PBEsol predicts that Ti2AlCu in P4mm (on the lattice of Ti2CoCu) has a mean nearest-neighbour distance of 2.546 Å and a mean distance d$_{avg}$ of the 14 nearest atoms from the Al site of 2.749 Å.